First-principles data

crystal & symmetry & system & theory & result \\
\hline
zincblende GaN & F-43m, cubic & (110) in-plane biaxial strain of +1% & optB88-vdW & energy relative to the unstrained structure 2.736 meV/atom; mean biaxial stress (tension positive) 3.791 GPa \\
Cs$_3$Ag$_2$Cl$_2$Br$_3$ & I4/mmm, tetragonal & under uniaxial strain of +2% in the [110] direction, other dimensions fixed & CHGNet 0.3.0 (machine-learned potential) & energy relative to the unstrained structure 1.176 meV/atom; uniaxial stress σ (positive in tension) 0.466 GPa \\
Sn$_6$SiC & P3m1, trigonal & (0001) in-plane biaxial strain of +1.5% & GFN1-xTB (tight binding) & energy relative to the unstrained structure 2.423 meV/atom; mean biaxial stress (tension positive) 0.842 GPa \\
orthorhombic CsPbBr$_3$ & - & +1.6% strain applied along the [010] axis & PBEsol & energy relative to the unstrained structure 0.541 meV/atom; uniaxial stress σ (positive in tension) 0.297 GPa \\
BaYCuSe3 & Cmcm & -1% biaxial strain in the (001) plane & r²SCAN & energy relative to the unstrained structure 1.872 meV/atom; mean biaxial stress (tension positive) -1.175 GPa \\
cadmoselite (CdSe) & - & (10-10) in-plane biaxial strain of +2% & PBEsol & energy relative to the unstrained structure 4.659 meV/atom; mean biaxial stress (tension positive) 1.390 GPa \\
Ge$_5$Si$_3$ & Cm, monoclinic & (010) in-plane biaxial strain of -1% & GFN1-xTB (tight binding) & energy relative to the unstrained structure 2.106 meV/atom; mean biaxial stress (tension positive) -1.450 GPa \\
Ga$_2$SeS & R3m, rhombohedral & under uniaxial strain of +1% in the [1-100] direction, other dimensions fixed & LDA & energy relative to the unstrained structure 0.776 meV/atom; uniaxial stress σ (positive in tension) 1.105 GPa \\
Ra$_2$AuInO$_4$ & P4/mmm, tetragonal & (110) in-plane biaxial strain of +0.75% & PET-MAD-S 1.6 (machine-learned potential) & energy relative to the unstrained structure 1.005 meV/atom; mean biaxial stress (tension positive) 1.116 GPa \\
In$_4$Sb$_3$P & Cm, monoclinic & +1% strain applied along the [001] axis & PBEsol & energy relative to the unstrained structure 0.528 meV/atom; uniaxial stress σ (positive in tension) 0.565 GPa \\
γ-TiAl & P4/mmm, tetragonal & [001]–[110] shear strain: +1.2% & PET-OMAD-S (machine-learned potential) & energy relative to the unstrained structure 0.776 meV/atom; τ$_{shear}$ 1.309 GPa \\
Al$_3$PAs$_2$ & P3m1, trigonal & (0001) in-plane biaxial strain of +0.8% & LDA & energy relative to the unstrained structure 1.475 meV/atom; mean biaxial stress (tension positive) 1.365 GPa \\